First-principles data

When a free-standing (100) film of 3 cation layers cut from rutile (P42/mnm) TiO2 (bare) is calculated with HSE06 on r²SCAN+rVV10 geometries (remark: not checked against measurements; these methods wrongly put other TiO2 phases below rutile), the total energy referenced to the bulk rutile structure (space group P42/mnm) is 498.6 meV per cation.